Within PBEsol, a neutral Co_Fe center (site 3 of 3) in Fe3Co (I4/mmm, #139) (32 atoms/cell) is found to have a mean outward shift of the defect site's first shell of neighbours of 0.000 Å and a largest shift of a host atom of 0.002 Å.
Within r2SCAN+rVV10, Fe3Co4NiB4 (Cmm2) is found to have a density of states within about 0.4 eV of the Fermi level of 0.539 states/eV per atom, a spin polarisation near the Fermi level of -53.41 % and a largest spin moment on one atom of 2.576 μB.
Within BLYP, the (110) surface plane of CuAu5Sn4 (I4, #79) (5.9-Å-thick slab) (remark: doubtful: it includes the strain energy of another functional's geometry) is found to have a surface energy of 0.26 J/m2.
Within PET-MAD-S 1.6 (machine-learned potential), Sc16SeS (P-62m) is found to have a shear modulus (Hill average) of 43.08 GPa, a Young's modulus (Hill average) of 104.5 GPa, an elastic constant C11 of 107.4 GPa, an elastic constant C12 of 35.34 GPa, an elastic constant C13 of 35.00 GPa and an elastic constant C33 of 120.1 GPa.
A neutral Vac_W center (site 3 of 3) in Ta3W2Mo (Cmmm, #65) (36 atoms/cell) was studied in r2SCAN, where its mean outward shift of the defect site's first shell of neighbours equals -0.056 Å and its largest shift of a host atom equals 0.060 Å.
The (100) surface plane of Zr3Cr2N5 (C2/m, #12) (17.5-Å-thick slab) was studied in PBEsol, where its work function equals 4.48 eV.
The (11-20) surface of CoPt (R3m) (5.3 Å film) was studied in PET-OMat-S (machine-learned potential), where its surface energy equals 2.11 J/m2.
The (001) surface of CrBr2 (P42/mnm) (5.6 Å film) was studied in vdW-DF2, where its magnetic moment equals 1.33 μB/atom.